When an In atom (bonded to 5 O; to 6 O without the defect; 2.66 Å from the defect) at an O vacancy (charge +2; the missing O was bonded to 2 In and 2 Zn; nearest metals Zn at 1.8 Å, Zn at 2.4 Å, In at 2.6 Å, Zn at 2.6 Å and In at 2.7 Å) in amorphous In-Zn-O with In:Zn = 1:3 is calculated with r²SCAN (remark: such values missed their lab check, which had only other elements; a learned potential made the glass), the QCC C_Q for In-115 is 332 MHz and the electric field gradient asymmetry parameter is 0.14.
When an In atom (neighbours O at 2.05, 2.15, 2.19, 2.19, 2.35 and 2.64 Å; nearest metal Ga at 3.04 Å; 3.16 Å from the defect) at interstitial H (charge +1; as a hydroxyl; nearest metals In at 2.5 Å, In at 2.7 Å, In at 2.7 Å, Ga at 2.8 Å and Ga at 2.9 Å) in amorphous In-Ga oxide (In:Ga = 3:1) is calculated with HSE06 on r²SCAN geometries (remark: such values missed their lab check, which had only other elements; a learned potential made the glass; includes a lasting rearrangement of the glass), the QCC C_Q for In-115 is 348 MHz and the electric field gradient asymmetry parameter is 0.71.
We ran HSE06 on r²SCAN geometries on an In atom (bonded to 5 O; 2.63 Å from the defect) at interstitial H (charge +1; as a hydroxyl; nearest metals Zn at 2.5 Å, In at 2.6 Å, In at 2.6 Å, In at 2.7 Å and Ga at 2.9 Å) in InGaZnO4 in a low-density amorphous state at 5.53 g/cm³ (remark: such values missed their lab check, which had only other elements; a learned potential made the glass) and found that its QCC C_Q for In-115 is 361 MHz.
We ran r²SCAN on an In atom (bonded to 5 O; 3.96 Å from the defect) at interstitial H (charge +1; as a hydroxyl; nearest metals In at 2.3 Å, Zn at 2.5 Å, In at 2.6 Å, In at 2.6 Å and In at 2.9 Å) in amorphous In-Zn-O with In:Zn = 1:1 (remark: such values missed their lab check, which had only other elements; a learned potential made the glass) and found that its QCC C_Q for In-115 is 177 MHz and its electric field gradient asymmetry parameter is 0.13.
We ran r²SCAN with semicore states on an In atom (bonded to 6 O at 2.06 to 2.30 Å) in amorphous In-Ga-O with In:Ga = 1:1 (undefected host, quenched structure no. 2) (remark: such values missed their lab check, which had only other elements; a learned potential made the glass) and found that its QCC C_Q for In-115 is -221 MHz.
We ran r²SCAN on an In atom (neighbours O at 2.13, 2.13, 2.18, 2.21 and 2.23 Å; H at 1.86 Å; nearest metal Ga at 3.13 Å; 1.86 Å from the defect) at an O vacancy holding one H (charge -1; as H on metal; the missing O was bonded to 3 In and 1 Ga; nearest metals In at 1.6 Å, In at 1.7 Å, In at 2.5 Å, In at 3.3 Å and In at 3.4 Å) in In-Ga-Zn oxide (amorphous, 4:1:1 metal atomic ratio) (remark: such values missed their lab check, which had only other elements; a learned potential made the glass; it may ionize in a larger cell; metals trap two of the electrons, and in HSE06 such forms are almost never as stable as charge +1; the sign means little, as η is near 1) and found that its QCC C_Q for In-115 is -113 MHz and its electric field gradient asymmetry parameter is 0.94.
When an In atom (neighbours O at 2.03, 2.05, 2.05 and 2.09 Å; nearest metal In at 3.27 Å; 2.46 Å from the defect) at an O vacancy (charge +2; the missing O was bonded to 2 In and 1 Ga; nearest metals In at 2.2 Å, Ga at 2.5 Å, In at 2.5 Å, Zn at 3.4 Å and In at 3.9 Å) in In-Ga-Zn oxide (amorphous, 1:1:2 metal atomic ratio) is calculated with HSE06 on r²SCAN geometries (remark: such values missed their lab check, which had only other elements; a learned potential made the glass; includes a lasting rearrangement of the glass), the QCC C_Q for In-115 is 277 MHz and the electric field gradient asymmetry parameter is 0.52.
We ran HSE06 on r²SCAN geometries on an In atom (bonded to 6 O at 2.08 to 2.41 Å) in In-Ga-Zn oxide (amorphous, 2:1:3 metal atomic ratio) (undefected host, quenched structure no. 1) (remark: such values missed their lab check, which had only other elements; a learned potential made the glass) and found that its QCC C_Q for In-115 is -271 MHz.
When an In atom (bonded to 5 O and 1 H; to 6 O without the defect; 2.32 Å from the defect) at an O vacancy holding one H (charge -1; as H on metal; the missing O was bonded to 3 In and 1 Ga; nearest metals Ga at 1.7 Å, In at 2.4 Å, In at 2.6 Å, In at 2.9 Å and In at 3.4 Å) in amorphous In-Ga-Zn oxide (In:Ga:Zn = 3:1:1) is calculated with r²SCAN (remark: such values missed their lab check, which had only other elements; a learned potential made the glass; it may ionize in a larger cell; metals trap two of the electrons, and in HSE06 such forms are almost never as stable as charge +1; includes a lasting rearrangement of the glass), the QCC C_Q for In-115 is -241 MHz and the electric field gradient asymmetry parameter is 0.61.
We ran HSE06 on r²SCAN geometries on an In atom (bonded to 5 O at 2.12 to 2.26 Å) in In-Ga-Zn oxide (amorphous, 2:2:1 metal atomic ratio) (undefected host, quenched structure no. 2) (remark: such values missed their lab check, which had only other elements; a learned potential made the glass) and found that its QCC C_Q for In-115 is 243 MHz.
We ran HSE06 on r²SCAN geometries on an In atom (bonded to 4 O; to 5 O without the defect; 2.64 Å from the defect) at an O vacancy (charge +2; the missing O was bonded to 3 In; nearest metals In at 2.2 Å, In at 2.6 Å, In at 2.7 Å, In at 3.4 Å and In at 3.7 Å) in In2O3 (amorphous) (remark: such values missed their lab check, which had only other elements; a learned potential made the glass; includes a lasting rearrangement of the glass) and found that its QCC C_Q for In-115 is 348 MHz.
When an In atom (bonded to 6 O at 2.14 to 2.34 Å) in amorphous In-Ga-Zn oxide (In:Ga:Zn = 4:2:3) (defect-free, quenched sample 5) is calculated with r²SCAN (remark: such values missed their lab check, which had only other elements; a learned potential made the glass), the QCC C_Q for In-115 is -168 MHz and the electric field gradient asymmetry parameter is 0.70.
When an In atom (bonded to 6 O at 2.18 to 2.26 Å) in amorphous In-Ga-Zn oxide (In:Ga:Zn = 3:1:2) (defect-free, quenched sample 2) is calculated with r²SCAN (remark: such values missed their lab check, which had only other elements; a learned potential made the glass), the QCC C_Q for In-115 is 101 MHz and the electric field gradient asymmetry parameter is 0.52.
When an In atom (bonded to 6 O; 2.59 Å from the defect) at interstitial H (charge -1; as a hydroxyl; nearest metals In at 2.5 Å, Ga at 2.5 Å, In at 2.6 Å, In at 2.6 Å and In at 2.9 Å) in amorphous In-Ga-O with In:Ga = 2:1 is calculated with LAK on r²SCAN geometries (remark: such values missed their lab check, which had only other elements; a learned potential made the glass; it may ionize in a larger cell; metals trap two of the electrons, and in HSE06 such forms are almost never as stable as charge +1; includes a lasting rearrangement of the glass), the QCC C_Q for In-115 is -115 MHz.
When an In atom (bonded to 6 O at 2.12 to 2.44 Å) in amorphous In-Ga-Zn oxide (In:Ga:Zn = 5:1:3) (defect-free, quenched sample 3) is calculated with r²SCAN with semicore states (remark: such values missed their lab check, which had only other elements; a learned potential made the glass), the QCC C_Q for In-115 is 228 MHz.
When an In atom (with a share of the trapped electrons; neighbours O at 2.12, 2.16, 2.18, 2.25 and 2.48 Å; nearest metal In at 2.74 Å; 5.03 Å from the defect) at interstitial H (charge -1; as a hydroxyl; nearest metals In at 2.6 Å, Zn at 2.6 Å, In at 2.7 Å, In at 2.8 Å and Zn at 2.9 Å) in amorphous In-Ga-Zn oxide (In:Ga:Zn = 10:1:1) is calculated with r²SCAN (remark: such values missed their lab check, which had only other elements; a learned potential made the glass; it may ionize in a larger cell; metals trap two of the electrons, and in HSE06 such forms are almost never as stable as charge +1), the QCC C_Q for In-115 is -174 MHz and the electric field gradient asymmetry parameter is 0.80.
We ran LAK on r²SCAN geometries on an In atom (bonded to 5 O; 3.25 Å from the defect) at interstitial H (charge +1; as a hydroxyl; nearest metals Zn at 2.3 Å, Ga at 2.4 Å, Zn at 2.9 Å, Zn at 3.0 Å and In at 3.0 Å) in In-Ga-Zn oxide (amorphous, 2:1:1 metal atomic ratio) (remark: such values missed their lab check, which had only other elements; a learned potential made the glass; the structure isn't a minimum in HSE06) and found that its QCC C_Q for In-115 is -364 MHz.
We ran LAK on r²SCAN geometries on an In atom (bonded to 6 O; 4.00 Å from the defect) at interstitial H (charge -1; as a hydroxyl; nearest metals Ga at 2.5 Å, Ga at 2.6 Å, Ga at 2.9 Å, Ga at 3.0 Å and Zn at 3.2 Å) in amorphous In-Ga-Zn oxide (In:Ga:Zn = 1:2:1) (remark: such values missed their lab check, which had only other elements; a learned potential made the glass; metals trap two of the electrons, and in HSE06 such forms are almost never as stable as charge +1) and found that its QCC C_Q for In-115 is 103 MHz.
When an In atom (bonded to 5 O at 2.04 to 2.26 Å) in amorphous In-Zn-O with In:Zn = 1:2 (undefected host, quenched structure no. 1) is calculated with LAK on r²SCAN geometries (remark: such values missed their lab check, which had only other elements; a learned potential made the glass), the QCC C_Q for In-115 is -234 MHz.